Computed values

1. protonolysis reaction SiH(CH3)3(g) + HBr(g) → SiBr(CH3)3(g) + H2(g): transition-state theory with Eckart tunneling on CCSD(T)//ωB97X-D3(BJ) (remark: the same calculation in ωB97M-V missed its lab check on rates; its basis overbinds saddles with such heavy atoms, so the barrier is probably too low) log10 k at 100 °C (high-pressure limit, k in cm³ molecule⁻¹ s⁻¹) -31.2, log10 k at 200 °C (high-pressure limit, k in cm³ molecule⁻¹ s⁻¹) -27.3, log10 k at 300 °C (high-pressure limit, k in cm³ molecule⁻¹ s⁻¹) -24.7, log10 k at 400 °C (high-pressure limit, k in cm³ molecule⁻¹ s⁻¹) -22.9
2. the gas-phase abstraction Rh(MeCp)(chd) + Br → Rh(cyclo[CH2CHCHCHCHCH])(MeCp) + HBr, chd: 1,3-cyclohexadiene: transition-state theory with Eckart tunneling on PBE0-D3(BJ)//ωB97X-D3(BJ) (remark: not checked against measurements; overstated, as the saddle lies below the reactants) log10 k at 100 °C (high-pressure limit, k in cm³ molecule⁻¹ s⁻¹) -9.6, log10 k at 200 °C (high-pressure limit, k in cm³ molecule⁻¹ s⁻¹) -9.5, log10 k at 300 °C (high-pressure limit, k in cm³ molecule⁻¹ s⁻¹) -9.5, log10 k at 400 °C (high-pressure limit, k in cm³ molecule⁻¹ s⁻¹) -9.7
3. the gas-phase oxidative addition Rh(acac)(cod) + N2H4 → Rh(acac)(NH2)2(cod), acac: acetylacetonate, cod: 1,5-cyclooctadiene: transition-state theory with Eckart tunneling on ωB97M-V//ωB97X-D3(BJ) (remark: this method missed its lab check on rates; spin-contaminated; may be far slower at low pressure) log10 k at 100 °C (high-pressure limit, k in cm³ molecule⁻¹ s⁻¹) -44.7, log10 k at 200 °C (high-pressure limit, k in cm³ molecule⁻¹ s⁻¹) -38.3, log10 k at 300 °C (high-pressure limit, k in cm³ molecule⁻¹ s⁻¹) -34.1, log10 k at 400 °C (high-pressure limit, k in cm³ molecule⁻¹ s⁻¹) -31.1
4. gas-phase reaction MoOCl4 + Si(OCH3)(OSiH3)3 → Mo(OSi(OSiH3)3)(CH3O)Cl4, second reactant: a molecular model of a methoxy group; surface modeled: silica: transition-state theory with Eckart tunneling on ωB97M-V//ωB97X-D3(BJ) (ωB97X-V for some structures) (remark: not checked against measurements) log10 k at 100 °C (high-pressure limit, k in cm³ molecule⁻¹ s⁻¹) -27.4, log10 k at 200 °C (high-pressure limit, k in cm³ molecule⁻¹ s⁻¹) -25.3, log10 k at 300 °C (high-pressure limit, k in cm³ molecule⁻¹ s⁻¹) -23.9, log10 k at 400 °C (high-pressure limit, k in cm³ molecule⁻¹ s⁻¹) -22.9
5. gas-phase formation of GeHCl3 and GeH3Cl from GeCl4 and GeH4 via ligand exchange: transition-state theory with Eckart tunneling on CCSD(T)//ωB97X-D3(BJ) (remark: not checked against measurements; its basis overbinds saddles with such heavy atoms, so the barrier is probably too low) log10 k at 100 °C (high-pressure limit, k in cm³ molecule⁻¹ s⁻¹) -39.8, log10 k at 200 °C (high-pressure limit, k in cm³ molecule⁻¹ s⁻¹) -34.1, log10 k at 300 °C (high-pressure limit, k in cm³ molecule⁻¹ s⁻¹) -30.4, log10 k at 400 °C (high-pressure limit, k in cm³ molecule⁻¹ s⁻¹) -27.7
6. reaction of SiBr4 with SiHCl3 to form SiBr3SiCl3 and HBr in the gas phase: transition-state theory with Eckart tunneling on ωB97M-V//ωB97X-D3(BJ) (remark: not checked against measurements) log10 k at 100 °C (high-pressure limit, k in cm³ molecule⁻¹ s⁻¹) -54.4, log10 k at 200 °C (high-pressure limit, k in cm³ molecule⁻¹ s⁻¹) -46.0, log10 k at 300 °C (high-pressure limit, k in cm³ molecule⁻¹ s⁻¹) -40.5, log10 k at 400 °C (high-pressure limit, k in cm³ molecule⁻¹ s⁻¹) -36.6
7. gas-phase ligand exchange Co(tmeda)Cl2 + SiH2I2 → Co(tmeda)ClI + SiH2ClI, tmeda: tetramethylethylenediamine: transition-state theory with Eckart tunneling on r2SCAN-D4//ωB97X-D3(BJ) (remark: not checked against measurements) log10 k at 100 °C (high-pressure limit, k in cm³ molecule⁻¹ s⁻¹) -22.9, log10 k at 200 °C (high-pressure limit, k in cm³ molecule⁻¹ s⁻¹) -21.5, log10 k at 300 °C (high-pressure limit, k in cm³ molecule⁻¹ s⁻¹) -20.6, log10 k at 400 °C (high-pressure limit, k in cm³ molecule⁻¹ s⁻¹) -20.0
8. gas-phase formation of TaH4Cl and SiH3Cl from TaH3Cl2 and SiH4 via ligand exchange: transition-state theory with Eckart tunneling on CCSD(T)//ωB97X-D3(BJ) (remark: not checked against measurements; its basis overbinds saddles with such heavy atoms, so the barrier is probably too low) log10 k at 100 °C (high-pressure limit, k in cm³ molecule⁻¹ s⁻¹) -26.9, log10 k at 200 °C (high-pressure limit, k in cm³ molecule⁻¹ s⁻¹) -23.6, log10 k at 300 °C (high-pressure limit, k in cm³ molecule⁻¹ s⁻¹) -21.9, log10 k at 400 °C (high-pressure limit, k in cm³ molecule⁻¹ s⁻¹) -20.7
9. the gas-phase ligand exchange Pt(MeCp)(CH3)3 + SiCl4 → Pt(MeCp)(CH3)2Cl + SiCl3CH3: transition-state theory with Eckart tunneling on ωB97M-V//ωB97X-D3(BJ) (remark: not checked against measurements; part of the path wasn't followed, so the barrier may be higher) log10 k at 100 °C (high-pressure limit, k in cm³ molecule⁻¹ s⁻¹) -39.4, log10 k at 200 °C (high-pressure limit, k in cm³ molecule⁻¹ s⁻¹) -34.4, log10 k at 300 °C (high-pressure limit, k in cm³ molecule⁻¹ s⁻¹) -31.1, log10 k at 400 °C (high-pressure limit, k in cm³ molecule⁻¹ s⁻¹) -28.7
10. gas-phase reaction CoCp2 + SiCl(OSiH3)3 → CoCpCl + Si(OSiH3)3(cyclo[CHCHCHCHCH]), second reactant: a molecular model of a chloride; surface modeled: silica: transition-state theory with Eckart tunneling on r2SCAN-D4//ωB97X-D3(BJ) (remark: not checked against measurements; needs a change of spin, so may be far slower; another path, which needs no crossing of spins, may set the rate) log₁₀ of the high-pressure limiting rate coefficient in cm³ molecule⁻¹ s⁻¹ for the quartet channel at 100 °C -39.6, log₁₀ of the high-pressure limiting rate coefficient in cm³ molecule⁻¹ s⁻¹ for the quartet channel at 200 °C -34.7, log₁₀ of the high-pressure limiting rate coefficient in cm³ molecule⁻¹ s⁻¹ for the quartet channel at 300 °C -31.4, log₁₀ of the high-pressure limiting rate coefficient in cm³ molecule⁻¹ s⁻¹ for the quartet channel at 400 °C -29.0
11. the gas-phase protolysis SiF3OH + H2O → SiF2(OH)2 + HF: transition-state theory with Eckart tunneling on PBE0-D3(BJ)//ωB97X-D3(BJ) (remark: the same calculation in ωB97M-V missed its lab check on rates) log10 k at 100 °C (high-pressure limit, k in cm³ molecule⁻¹ s⁻¹) -26.6, log10 k at 200 °C (high-pressure limit, k in cm³ molecule⁻¹ s⁻¹) -24.0, log10 k at 300 °C (high-pressure limit, k in cm³ molecule⁻¹ s⁻¹) -22.2, log10 k at 400 °C (high-pressure limit, k in cm³ molecule⁻¹ s⁻¹) -21.0
12. the gas-phase protolysis Cu(iPr-amd) + HN(CH3)2 → Cu(N(CH3)2) + HiPr-amd, HiPr-amd: N,N'-diisopropylacetamidine, iPr-amd: N,N'-diisopropylacetamidinate: transition-state theory with Eckart tunneling on ωB97M-V//ωB97X-D3(BJ) (remark: this method missed its lab check on rates; in ωB97M-V at 300 °C it's limited by the products' separation, so only an upper bound; overstated, as the saddle lies below the reactants; the pair may be trapped as a complex) log10 k at 100 °C (high-pressure limit, k in cm³ molecule⁻¹ s⁻¹) -19.9, log10 k at 200 °C (high-pressure limit, k in cm³ molecule⁻¹ s⁻¹) -17.4, log10 k at 300 °C (high-pressure limit, k in cm³ molecule⁻¹ s⁻¹) -15.8, log10 k at 400 °C (high-pressure limit, k in cm³ molecule⁻¹ s⁻¹) -14.6